Simulation summary

Task: estimate the HSE06 on r²SCAN+rVV10 geometries result for HfO2 (polar orthorhombic Pca2₁) doped with Ba on 3.12% of the cation sublattice and charge-balanced by vacancies on 1.56% of O sites (Hf31BaO63 SQS (one configuration), (111) film strained biaxially by 0%, collective polarization reversal, anions crossing the cation planes, Pbcm-mediated).
Answer: calculated energy gap (at the transition state) 5.17 eV

Q: What does B2GP-PLYP-D3(BJ)//ωB97X-D3(BJ) give for the gas-phase dissociation NbS2 → NbS + S (remark: not checked against measurements)?
A: The ΔE_diss(0 K) is 5.20 eV.

Q: What does ωB97M-V/SMD//B3LYP-D4 with no outer waters give for [Sr(NH2OH)(H2O)7]²⁺ dissolved in water (dodecahedral, singlet, ligand bound by 1 amine N, protonated at O on N; ligand, in any protonation state: hydroxylamine)?
A: The q_IAO(Sr) is 1.79 e, the IAO fragment charge of the NH2OH ligand is -0.03 e, the average intrinsic atomic orbital (IAO) charge per coordinated water molecule is 0.03 e and the max q_IAO(H) is 0.429 e.

Task: estimate the rev-vdW-DF2 result for transfer of C2H4 from adsorbed Ru(C2H4) to the Ru(10-11) surface, leaving a Ru adatom (remark: this method puts whole depositions too far uphill).
Answer: reaction energy E_rxn, non-interacting separate adsorbates -0.10 eV

Q: What does DFT (r2SCAN) give for an O atom (bonded to 4 In; 3.42 Å from the defect) at an O vacancy holding two H (charge +2; as one H on metal and a hydroxyl; the missing O was bonded to 2 In and 2 Zn; nearest metals In at 1.9 Å, In at 2.1 Å, Zn at 2.4 Å, Zn at 3.1 Å and Ga at 3.6 Å) in a-InGaZnO4 at a low density of 5.53 g/cm³ (remark: not checked against measurements; a learned potential made the glass; without the cell's charged background, about 0.2 eV higher per unit of positive charge; with the core hole its sign may differ)?
A: The O 1s BE shift (initial state only) vs. mean O BE of the defect-free film is 0.24 eV and the initial-state chemical shift of the O 1s XPS binding energy from the same atom's defect-free value is 0.46 eV.

Q: What does DFT (r2SCAN) give for Al migration by the vacancy mechanism in MoSi2 (I4/mmm) (on Si's site, paired with a vacancy of Si) (remark: not checked against measurements; activation energies built on it missed their lab check)?
A: The migration barrier within the (001) plane is 0.56 eV, the upper bound on the migration barrier for three-dimensional diffusion is 1.94 eV and the E_saddle,max (solute hops) − E_min (solute–vacancy pair) is 0.51 eV.

Q: What does ωB97M-V//ωB97X-D3(BJ) give for the gas-phase fragmentation of precursor ion Rh(SiH3)(CO)3⁺ to product ion Rh(CO)3⁺ and neutral SiH3 (remark: not checked against measurements)?
A: The dissociation energy at 0 K is 2.11 eV.

Q: What does hybrid DFT (HSE06) give for the Li-vacancy pair (Li_Al–V_N) in aluminum nitride (charge-state-specific ground-state geometry) (remark: not checked against measurements)?
A: The (0/-1) charge transition level above the VBM at -1.5% hydrostatic volume change is 1.949 eV, the (0/-1) charge transition level above the VBM at +1.5% hydrostatic volume change is 2.089 eV, the ε(0/-1) − E_VBM at -2% biaxial (001) strain is 2.076 eV, the ε(0/-1) − E_VBM at +2% biaxial (001) strain is 1.969 eV, the Fermi level above E_V at which the stable charge state changes between 0 and -1, for the lowest-energy defect orientation at -1% strain under uniaxial stress along [100] is 2.022 eV and the Fermi level above E_V at which the stable charge state changes between 0 and -1, for the lowest-energy defect orientation at +1% strain under uniaxial stress along [100] is 2.002 eV.

Q: What does optB86b-vdW give for a parallel bilayer of H-MoTe2 in AbA BcB stacking (at +1% biaxial strain, sites lettered from the bottom, anions in capitals) (remark: not checked against measurements; sensitive to the choice of valence shells)?
A: The perpendicular distance between facing atomic planes of neighbouring layers is 3.418 Å.

Q: What does ωB97X-D3(BJ) give for gaseous AsO(OH)⁻ (doublet, anion of: hydroxooxoarsenic)?
A: The Hirshfeld charge of the arsenic atom is -0.12 e, the charge from Hirshfeld population analysis on the lone O bound to the central As is -0.57 e, the Hirshfeld charge of the hydroxo ligand is -0.30 e, the Hirshfeld spin on As is 0.71, the net Hirshfeld spin population at the lone O ligand of the central As is 0.22 and the Hirshfeld spin density on the hydroxide ligand is 0.07.

Q: What does DFT (r2SCAN) give for an O atom (bonded to 1 Ga and 2 Zn; 3.40 Å from the defect) at an O vacancy holding one H (charge -1; as H on metal; the missing O was bonded to 3 Ga; nearest metals Ga at 1.4 Å, Ga at 1.6 Å, Ga at 2.2 Å, Ga at 3.4 Å and Zn at 3.4 Å) in amorphous gallium-zinc oxide (2:1 Ga:Zn) (remark: such values missed their lab check; a learned potential made the glass; metals trap two of the electrons, and in HSE06 such forms are almost never as stable as charge +1)?
A: The ¹⁷O quadrupole coupling constant (C_Q) is -3.92 MHz and the EFG asymmetry parameter η is 0.80.

Task: estimate the r²SCAN+rVV10 result for a Mo cluster of 3 atoms on the Si(111) surface, each top Si site bearing a single CH3 (most stable of the structures adsorbed flat) (remark: the flat form isn't level).
Answer: d_min(Mo-Mo) in the cluster 2.16 Å, nearest-neighbour distance to surface H 2.29 Å, net Bader charge of the cluster 0.16 e, total Hirshfeld spin moment of the cluster 1.8 Bohr magnetons and cluster adhesion energy referenced to the unrelaxed gas-phase cluster in its supported shape (positive means bound) 0.72 eV

Task: estimate the r²SCAN with semicore states result for an O atom (bonded to 1 In and 2 Ga at 1.86 to 2.19 Å) in In-Ga-Zn oxide (amorphous, 1:4:1 metal atomic ratio) (pristine structure from quench run 2) (remark: such values missed their lab check; a learned potential made the glass).
Answer: ¹⁷O quadrupole coupling constant (C_Q) 6.50 MHz

Q: What does RPBE give for a vanadium-for-Co substitution in ε-cobalt monosilicide (remark: not checked against measurements)?
A: The Ω_rel is 6.8 Å^3, the local magnetic moment on the solute atom is 1.2 Bohr magnetons, the change in total magnetic moment due to the defect is 3.2 Bohr magnetons, the formation energy sensitivity to equibiaxial tensile strain in the (001) plane, ∂E_form/∂ε is -106 meV/% and the strain coefficient of the formation energy for uniaxial stress along [100], tension positive is -38 meV/%.

Q: What does DFT-PBEsol give for HfO2:Y (6.25 cat%) in the monoclinic P21/c phase with compensating V_O on 1.56% of sites (ε_xx = ε_yy = +3% referred to the polar phase's (001) plane, this phase's own lowest-energy orientation, one SQS realization, Hf30Y2O63) (remark: not checked against measurements)?
A: The calculated energy gap (counting any defect levels) is 3.60 eV.

Task: estimate the r²SCAN ΔSCF on r²SCAN+rVV10 geometries result for a C atom (bonded to 3 H and Al; one of 2 alike) of intact adsorbed AlMe2(OiPr) on (101) surface of α-cristobalite SiO2 with a single-silanol density of 4.9 nm⁻² (surface coverage 0.61 nm⁻²) (remark: its lab check passed, but had no case like this).
Answer: C 1s BE (vs. E_vac of the adsorbate-free surface, one-point calibration to experiment) 288.58 eV

Task: estimate the harmonic transition-state theory on r²SCAN+rVV10//rev-vdW-DF2 result for the reaction Al(C2H5)3Cl* + TiCl3* → Al(C2H5)2Cl* + Ti(C2H5)Cl3* on Al-terminated γ-TiAl(110) (remark: the same calculation in rev-vdW-DF2 missed its lab check on barriers; the barrier may be too low, as DFT didn't follow the whole path; the slab's lower magnetic state isn't used).
Answer: log₁₀(k_−1/s⁻¹), reverse step, per site with θ = 1 for each reacting adsorbate, T = 300 °C 2.3

Task: estimate the HSE06 on r²SCAN geometries result for a Zn atom (bonded to 4 O; 2.98 Å from the defect) at interstitial H (charge +1; as a hydroxyl; nearest metals Zn at 2.5 Å, Zn at 2.5 Å, Zn at 2.6 Å, Zn at 2.7 Å and Zn at 2.8 Å) in amorphous In-Zn oxide (In:Zn = 1:5) (remark: such values missed their lab check; a learned potential made the glass; includes a lasting rearrangement of the glass).
Answer: electric quadrupole interaction constant C_Q(⁶⁷Zn) 14.0 MHz

Task: estimate the HSE06 ΔSCF on r²SCAN+rVV10 geometries result for a Hf atom (in C4H12HfN2; bonded to 2 N, and to 3 O of the surface) of the adsorbed product of the step O-H* + O-Hf(NMe2)3* → (O)2Hf(NMe2)2* + HNMe2 (earlier: Hf(NMe2)4 binds at O-H and loses NMe2 as HNMe2) on hydroxyl-terminated hexagonal La2O3(0001) with a surface OH density of 10.0 nm⁻² (surface coverage 0.83 nm⁻²) (remark: not checked against measurements; one of several forms of this termination; the surface is metastable, as it has a lower form; the product may have lower forms; a little less sure, as it converged slowly; less sure for a transition metal in a compound).
Answer: Hf 4f7/2 chemical shift ΔE_B relative to Hf with 4 N nearest neighbours in Hf(NMe2)4 vapour -1.72 eV

Task: estimate the ωB97M-V/SMD//B3LYP-D4 result for the fifth intermediate in the aqueous cleavage of the Si-O bond of SiF3-OPO(OH)2 (a cluster model of phosphosilicate glass) by HF2⁻ (3 further explicit waters, etchant at 1 mol/L, associative path; at this point: adduct).
Answer: bond order (Wiberg) of the Si–O linkage to the departing fragment 0.47, IAO charge on the central Si atom 1.99 e and IAO charge on the leaving O -0.98 e

Task: estimate the transition-state theory on optB88-vdW//r²SCAN+rVV10 result for bis(ethylcyclopentadienyl)ruthenium adsorbed on a full inhibitor layer of 3-hexyne (bound by hexyne → C6H9* + ½ H2; 3.3 per nm²), less one molecule per cell, on clean Mo(110) (1.54 nm² supercell, gas pressure 10 Pa) (remark: not checked against measurements; with estimated vibrations).
Answer: log10(θ) at adsorption-desorption equilibrium for the intact molecule, 250 °C, reactions ignored -6.8

Task: estimate the scalar-relativistic LDA result for an isolated pair of neutral In and Tl atoms (lowest electronic state found, relative to the separate atoms) (remark: not checked against measurements; lacks spin-orbit coupling, which matters here).
Answer: pair interaction energy at an interatomic distance of 2 Å 2.809 eV, pair interaction energy at an interatomic distance of 2.2 Å 0.002 eV, pair interaction energy at an interatomic distance of 2.4 Å -1.154 eV and pair interaction energy at an interatomic distance of 2.6 Å -1.549 eV

Q: What does ωB97M-V//PBE0-D3(BJ) give for the gas-phase reaction Ge(SiCl3)Cl3 → GeCl3 + SiCl3?
A: The DH_298 (bond dissociation enthalpy) is 282.5 kJ/mol, the reaction Gibbs energy, Δ_rG, at T = 298 K and p = 1 bar is 226 kJ/mol, the reaction Gibbs energy, Δ_rG, at T = 500 K and p = 1 bar is 185 kJ/mol and the reaction Gibbs energy, Δ_rG, at T = 700 K and p = 1 bar is 144 kJ/mol.

Task: estimate the PBE0-D3(BJ)/SMD//B3LYP-D4 result for H3PO4-mediated Si–N bond cleavage in the SiF3-NH2 cluster model of SiN_x in water (3 additional explicit water molecules, 1 M etchant, associative mechanism) (remark: this method missed its lab check).
Answer: relative Gibbs energy of the pre-reactive complex (25 °C, separated reactants as zero) 24.4 kJ/mol, Gibbs free energy of the first intermediate (adduct) relative to the separated reactants at 25 °C 13.8 kJ/mol, relative Gibbs energy of the adduct INT2 (25 °C, separated reactants as zero) -40.1 kJ/mol, TS3 free energy referenced to the free reactants (Si-O bond making, 25 °C) -9.5 kJ/mol, relative Gibbs energy of intermediate 3 (adduct, 25 °C, separated reactants = 0) -52.9 kJ/mol and Gibbs energy of the fourth transition state relative to the separated reactants (Si-N breaks and 4 H transfers, 25 °C) 14.3 kJ/mol